DFT results

At the PW91 level, HfZrO4 [P21/c] shows a calculated band gap of 3.8 eV.

At the PET-MAD-S 1.6 (machine-learned potential) level, In$_{3}$Ga$_{5}$Sb$_{8}$ [P3m1, no. 156] shows a volume of 31 Å³/atom.

According to vdW-DF2, LiCu$_{2}$F$_{5}$ [Cmcm, no. 63] (+2.4% uniaxial strain parallel to [001]) has a magnetic moment per atom of 0.0 μB per atom.

According to r²SCAN+D3(BJ)-ATM, In$_{3}$AlP$_{4}$ [P$\bar{4}$3m, no. 215] ((001) in-plane biaxial strain of +2.4%) has a static dielectric constant κ of 12.